Calculated properties

Formula, Symmetry, Case, Method, Remark, Result
trigonal SnSi4C3Ge2, "P3m1, trigonal", "P_C (next to 1 Si), sublattice concentration 1/9", r²SCAN, -, density of states within about 0.4 eV of the Fermi energy 0.168 states/eV per atom
tetragonal Zr2RhPt3Si4, "P-4m2, tetragonal", "W_Zr, sublattice concentration 1/8", HSE, -, density of states within about 0.4 eV of the Fermi energy 0.234 states/eV per atom
HfZr4MoN6, Pm, "neutral Mo-on-Zr antisite (site 2 of 4), 24-atom cell", r²SCAN, -, density of states within about 0.4 eV of the Fermi energy 0.429 states/eV per atom
tetragonal Rh3NiZn4, "P4/mmm, tetragonal", -, GGA-PBEsol, -, density of states within about 0.4 eV of the Fermi energy 0.688 states/eV per atom; Hill-averaged shear modulus G_H 80.77 GPa; Young's modulus (Voigt–Reuss–Hill average) 212.6 GPa; C11 250.6 GPa; C12 164.0 GPa; C13 161.8 GPa
orthorhombic Ti5VN3, "Cmmm, orthorhombic", "O_N (site 4 of 4), sublattice concentration 1/12", r²SCAN, -, density of states within about 0.4 eV of the Fermi energy 0.526 states/eV per atom
La3RhPt2In3, P31m, "neutral In interstitial, 27-atom cell", HSE, doubtful: a label or description may not fit the structure that was computed, density of states within about 0.4 eV of the Fermi energy 0.487 states/eV per atom
hexagonal ZrNi3Ge2, "P6_3/mmc, hexagonal", -, r2SCAN+rVV10, -, density of states within about 0.4 eV of the Fermi energy 0.598 states/eV per atom
rhombohedral nickel carbide, -, -, DFT-LDA, -, density of states within about 0.4 eV of the Fermi energy 0.619 states/eV per atom
tetragonal YPd5Si, "P4/mmm, tetragonal", "Ni_Pd (12-fold site), sublattice concentration 1/20", HISS, -, density of states within about 0.4 eV of the Fermi energy 0.129 states/eV per atom
RuCo3Si8, Fmmm, "neutral Ru-on-Si antisite, 24-atom cell", HISS, -, density of states within about 0.4 eV of the Fermi energy 0.282 states/eV per atom
In3Se4, P-43m, "Al substituting for In, 16.7% Al", r²SCAN, -, density of states within about 0.4 eV of the Fermi energy 0.295 states/eV per atom
tetragonal IrCo4, "I4/mmm, tetragonal", -, optPBE-vdW, -, density of states within about 0.4 eV of the Fermi energy 1.371 states/eV per atom; spin polarisation near the Fermi level -28.47 %; maximum site-projected spin moment 1.618 μ_B
Ba6PdN, R-3, "As substituting for N, 1 in 4", GGA-PBEsol, -, density of states within about 0.4 eV of the Fermi energy 1.063 states/eV per atom
hexagonal GdNiAl, "P-62m, hexagonal", -, HISS, -, density of states within about 0.4 eV of the Fermi energy 0.493 states/eV per atom; spin polarisation near the Fermi level 6.07 %; maximum site-projected spin moment 7.171 μ_B
tetragonal TaRuPt2, "P4/mmm, tetragonal", "neutral O_i, cell size N_atoms = 32", AM05, -, density of states within about 0.4 eV of the Fermi energy 0.587 states/eV per atom
Y7LuAsP3Te4, C2/m, far pair, r2SCAN+SOC, -, density of states within about 0.4 eV of the Fermi energy 0.344 states/eV per atom